N vacancy near the interface of SiO2 on Si3N4 (model 2), 6.3 Å into the amorphous Si3N4 from interface 2, at a site bonded to 3 Si
functional: TASK
remark: one site in one model; the glass itself may hold the carrier; its rebonding leaves an atom further out short of a bond; the same calculation in HSE06 missed its lab check
(+3/+2) charge transition level above the VBM of amorphous Si$_3$N$_4$: 0.16 eV